Crystal & Space group & System & Theory & Remark & Result \\
\hline
AgCo$_{4}$Ni$_{3}$ & P3m1 & biaxially strained by -2.25% in the (0001) plane, cell otherwise fixed & HSEsol & doubtful: the cells may be in different spin or electronic states, so their differences needn't come from the stated change & density of states within about 0.2 eV of the Fermi level 0.302 states/eV per atom; spin polarisation near the Fermi level -33.00 %; largest spin moment on one atom 2.097 μB \\
Ta$_{7}$W & Cmmm & uniaxially strained by -1% along [100] & r²SCAN & - & density of states within about 0.2 eV of the Fermi level 1.142 states/eV per atom; energy relative to the unstrained cell 0.663 meV/atom; uniaxial stress, positive in tension -1.603 GPa \\
Te$_{4}$Ti$_{5}$ & I4/m & under 0.5 GPa pressure & LDA & - & density of states within about 0.2 eV of the Fermi level 0.702 states/eV per atom \\
TaW$_{5}$Zr$_{4}$ & P4/mmm & - & GGA-PBEsol & - & density of states within about 0.2 eV of the Fermi level 1.375 states/eV per atom; shear modulus (Hill average) 46.23 GPa; Young's modulus (Hill average) 128.2 GPa; elastic constant C11 250.1 GPa; elastic constant C12 166.9 GPa; elastic constant C13 152.0 GPa \\
Nb2RhCu3Al2 & P3m1 & on the lattice of Hf2RhCu3Al2 & GGA-PBEsol & - & density of states within about 0.2 eV of the Fermi level 0.490 states/eV per atom \\
Au$_{6}$BiSc & P4/mmm & - & LDA & - & density of states within about 0.2 eV of the Fermi level 0.464 states/eV per atom \\
CoH$_{5}$La & Immm & under 8 GPa pressure & HSEsol & doubtful: the k-mesh, or the interpolation on it, may be too coarse & density of states within about 0.2 eV of the Fermi level 0.052 states/eV per atom \\
MoNb & Pm$\bar{3}$m & - & HSE & - & density of states within about 0.2 eV of the Fermi level 0.504 states/eV per atom; mean Fermi velocity 9.505 10⁵ m/s; shear modulus (Hill average) 63.63 GPa; Young's modulus (Hill average) 175.1 GPa; elastic constant C11 408.4 GPa; elastic constant C12 147.8 GPa \\
Co$_{4}$PdSc$_{5}$ & P4/mmm & -3% isotropic strain within the (001) plane & N12 & - & density of states within about 0.2 eV of the Fermi level 0.411 states/eV per atom; mean in-plane stress, positive in tension -6.907 GPa \\
Ca$_{2}$GaNi$_{3}$ & R$\bar{3}$m & - & LDA & - & density of states within about 0.2 eV of the Fermi level 0.499 states/eV per atom \\
BC$_{3}$Hf$_{4}$ & Pm$\bar{3}$m & uniaxially strained by +1.6% along [111] & BLYP & - & density of states within about 0.2 eV of the Fermi level 0.279 states/eV per atom; energy relative to the unstrained cell 3.576 meV/atom; uniaxial stress, positive in tension 5.352 GPa \\
Ir2CuAl4 & R-3m & +1.5% biaxial strain in the (0001) plane & rMS-RPBEl & - & density of states within about 0.2 eV of the Fermi level 0.240 states/eV per atom \\